Computed values

[r²SCAN+D4] Bi2S2BrI [Pmm2]: average electron effective mass = 0.20 m_0
[rVV10] Hf2 Se4 Ta1 Te2 [P3m1], +1% [11̄00] uniaxial strain, lateral dimensions fixed: density of states within about 0.2 eV of the Fermi energy = 0.401 states/eV per atom, strain energy per atom = 0.708 meV per atom, σ (uniaxial, tension positive) = 0.882 GPa
[DFT-r2SCAN] Ag3 K1 Se4 Zr1 [P4̄3m]: calculated band-gap energy = 1.53 eV
[DFT-PBEsol] O4 Pb1 Sr3 [Amm2], (100)-plane biaxial strain: +1.5%: calculated smallest direct gap = 1.858 eV
[SevenNet-0 (machine-learned potential)] InAl2NAs2 [Cm] (remark: doubtful: it relaxed to a cell whose proportions differ from the given one's by over 8%): average volume per atom = 19.5 A^3/atom
[DFT-r2SCAN] BNbO4 [F-43m], +2% biaxial strain in the (001) plane: lowest zone-centre optic mode frequency (negative when imaginary) = 52.05 cm⁻¹, average ε∞ = 2.703, directionally averaged long-wavelength refractive index = 1.644, birefringence Δn (ne − no) = -0.034
[DFT-HSE06] Cl1 K3 O1 [P4/mbm], in the unit cell of K₃OBr: average nearest-neighbor distance = 2.782 Å, average of the 12 shortest interatomic distances from the Cl site = 3.708 Å
[DFT (LDA)] Ga2 In1 P2 Sb1 [Imm2], [010] axis strained uniaxially by -0.75%: calculated smallest direct gap = 0.163 eV
[HSE12] ordered GaP₀.₅Sb₀.₅ [I4̄2d]: maximum zone-centre vibrational frequency of the computational cell = 365.5 cm⁻¹
[HISS] Ca2Pd2CoNiP4 [C222]: calculated band-gap energy = 0.00 eV
[evGW@r²SCAN] As2 Ba1 O11 Ta2 [R3̄m], (112̄0)-plane biaxial strain: -2.4%: calculated band-gap energy = 5.65 eV
[DFT-HSE06] Cd1 Pt2 Sc1 [Fmmm]: calculated band-gap energy = 0.00 eV
[DFT-HSE06] ordered Sn₀.₁₂₅Si₀.₈₇₅ [Cm], (001)-plane biaxial strain: -1.6%: calculated smallest direct gap = 1.060 eV, strain energy per atom = 6.475 meV per atom, mean in-plane normal stress in the tension-positive convention = -3.045 GPa
[HSE12] L12 VRh₃, [111] axis strained uniaxially by +0.75%: calculated band-gap energy = 0.00 eV
[DFT-HSE06] La1 S2 Sc1 [R3m], in the unit cell of LaYS₂: density of states within about 0.2 eV of the Fermi energy = 0.211 states/eV per atom
[MS-B86bl] As3 Ba2 Bi1 Fe2 Rh2 [C2]: calculated band-gap energy = 0.00 eV